Calculated properties

CCSD(T)//PBE0-D3(BJ) gives the gas-phase reaction LaCp2H → LaCp2 + H (remark: not checked against measurements; a large T1 diagnostic) a bond dissociation enthalpy (BDE) at 298 K of 296.5 kJ mol⁻¹.
ωB97M-V//r²SCAN+rVV10 gives the reaction O-H* + HfCl4 → O-HfCl3* + HCl (first ligand exchange) on dried amorphous SiO2, with strained, exposed Si and 1.4 free OH per nm² (1.45 nm² supercell) (remark: r2SCAN+rVV10 missed its lab check on barriers; a higher saddle may lie on the way; a lower path may exist; one patch of a glass that a learned potential made) an activation energy with respect to the adsorbed reactant of 1.03 eV, a transition state energy with respect to the isolated reactants of -0.27 eV, a reverse barrier from the adsorbed products of 0.57 eV and an overall kinetic barrier for reaction and desorption (largest cumulative climb between any state and a later one) of 1.03 eV.
HSE06 on r²SCAN geometries gives an O atom (bonded to 2 In and 2 Ga; 2.60 Å from the defect) at an O vacancy (charge 0; the missing O was bonded to 2 Ga and 1 Zn; nearest metals Zn at 1.5 Å, Ga at 1.6 Å, Ga at 2.3 Å, Ga at 2.5 Å and Ga at 3.4 Å) in In-Ga-Zn oxide (amorphous, 2:1:1 metal atomic ratio) (remark: such values missed their lab check; a learned potential made the glass) a C_Q(¹⁷O) of -2.16 MHz.
collision-limit rate theory on PW6B95-D3(BJ)//ωB97X-D3(BJ) gives the exchange reaction TiBr4(g) + Al(CH3)2Cl(g) → TiBr3Cl(g) + Al(CH3)2Br(g) (remark: not checked against measurements; no saddle was found, and the real rate may be far lower) a log10 k_∞ at 100 °C (upper limit, k_∞ in cm³ molecule⁻¹ s⁻¹) of -9.8, a log10 k_∞ at 200 °C (upper limit, k_∞ in cm³ molecule⁻¹ s⁻¹) of -9.7, a log10 k_∞ at 300 °C (upper limit, k_∞ in cm³ molecule⁻¹ s⁻¹) of -9.6 and a log10 k_∞ at 400 °C (upper limit, k_∞ in cm³ molecule⁻¹ s⁻¹) of -9.6.
HSE06//r²SCAN+rVV10 gives the reaction O(surface) + 2 HF(g) → 2 F(surface) + H2O(g) on initially bare m-HfO2(-111) after substitution of 10.7 O/nm² by 2 F per O removed (1.31 nm² supercell) (remark: not checked against measurements; a rebuilt layer, which a real surface needn't reach) a cumulative average reaction energy up to this coverage, starting from zero of -1.44 eV and an average reaction energy from 6.9 per nm² to this coverage of -1.08 eV.
optB88-vdW//r²SCAN+rVV10 gives the reaction Ru(EtCp)2 → Ru(EtCp)* + EtCp* (Ru(EtCp)2 = bis(ethylcyclopentadienyl)ruthenium) at a full inhibitor layer of bis(dimethylamino)dimethylsilane (bound by SiMe2(NMe2)2 → SiC6H17N2* + ½ H2; 2.0 per nm²) on clean Mo(110) (surface cell area 1.54 nm²) (remark: not checked against measurements; the inhibitors move aside, over an unknown barrier) a reaction energy before product desorption, relative to the separated reactants of -0.43 eV.
B2GP-PLYP-D3(BJ)//ωB97X-D3(BJ) gives the gas-phase dissociative ionization e⁻ + BMe2(NH3) → BMe2⁺ + NH3 + 2 e⁻ (remark: not checked against measurements) a reaction threshold energy from thermochemistry at 0 K of 6.76 eV.
HSE06 on r²SCAN geometries predicts that an O atom (bonded to 1 In, 1 Ga and 1 Zn; 1.70 Å from the defect) at interstitial H (charge +1; as a hydroxyl; nearest metals Ga at 2.4 Å, Ga at 2.5 Å, In at 2.5 Å, In at 2.6 Å and Zn at 3.3 Å) in amorphous InGaZnO4 (remark: such values missed their lab check; a learned potential made the glass; the sign means little, as η is near 1) has a C_Q(¹⁷O) of -4.21 MHz.
DD-RSH-CAM predicts that F on S's site in 2H-MoS2 (P63/mmc) (remark: this method missed its lab check on levels) has an emission FWHM at room temperature for electron capture in charge state +1 of 0.33 eV.
ωB97M-V//ωB97X-D3(BJ) gives the gas-phase dissociation Cr(acac)2 → Cr(acac) + acac (acac: acetylacetonato) (remark: not checked against measurements) a bond dissociation energy at 0 K of 5.38 eV.
HSE06 on r²SCAN geometries gives an O atom (bonded to 1 In and 3 Zn at 1.97 to 2.09 Å) in amorphous In-Ga-Zn oxide (In:Ga:Zn = 1:3:2) (defect-free, quenched sample 4) (remark: such values missed their lab check; a learned potential made the glass) a C_Q(¹⁷O) of -2.54 MHz.
B2GP-PLYP-D3(BJ)//ωB97X-D3(BJ) gives the gas-phase dissociative electron attachment e⁻ + FeCpCl → FeCl⁻ + Cp (remark: not checked against measurements) a reaction threshold energy from thermochemistry at 0 K of 2.28 eV.
ωB97X-D3(BJ) gives gaseous WCl2Br3⁻ (triplet, anion of: tribromodichlorotungsten) an E_ZPE of 0.135 eV, a lowest harmonic vibrational wavenumber of 56 cm^-1 and a highest harmonic frequency of 394 cm^-1.
PBEsol (partly with r²SCAN force constants) + T-matrix and Boltzmann transport gives V_O in ZnO (zinc oxide) (+2 charge state, 1 × 10²⁰ defects per cm³, excluding phonon scattering by free carriers) (remark: the same calculation in r2SCAN missed its lab check on dopants that give free carriers; the defect's scattering is probably a little low; a lower structure may have been missed; this charge state may not be the stable one) a defect contribution to the mean phonon scattering rate at 1.5 THz of 11 ns⁻¹, a defect contribution to the mean phonon scattering rate at 2 THz of 66 ns⁻¹, a defect contribution to the mean phonon scattering rate at 3 THz of 85 ns⁻¹ and a defect contribution to the mean phonon scattering rate at 4 THz of 65 ns⁻¹.
ωB97M-V/C-PCM//B3LYP-D4 predicts that the aqueous cleavage of the Si-O bond of SiF2-O in the ring SiF2O(SiH2O)2 (a cluster model of strained SiO2) by water (extra explicit H2O: 3, medium: pure water, mechanism: associative) (remark: this method missed its lab check) has a relative Gibbs energy of the post-reaction complex (25 °C, separated reactants as zero) of 5.6 kJ mol⁻¹.
r²SCAN+rVV10 predicts that one NH3 molecule in hydrogenated a-SiCN containing 39 atom % H (Si36N22C28H54 supercell) (site of lowest insertion energy in one supercell, nearest atom of the unperturbed glass 2 Å from its center, tightest contact N–H 1.91 Å, thermal motion neglected) (remark: the glass is a bond-switching model) has a 7th highest harmonic normal-mode frequency of the gas species with the glass network fixed of 460 cm^-1, a 8th highest harmonic normal-mode frequency of the gas species with the glass network fixed of 400 cm^-1, a 9th highest harmonic normal-mode frequency of the gas species with the glass network fixed of 280 cm^-1, a 10th highest harmonic normal-mode frequency of the gas species with the glass network fixed of 200 cm^-1, a 11th highest harmonic normal-mode frequency of the gas species with the glass network fixed of 150 cm^-1 and a 12th highest harmonic normal-mode frequency of the gas species with the glass network fixed of 110 cm^-1.